Computed values

1. Ca2ZnTe3 [P6322]: PET-OMat-S (machine-learned potential) Γ-point frequency of the computational cell's topmost phonon branch 231.3 cm-1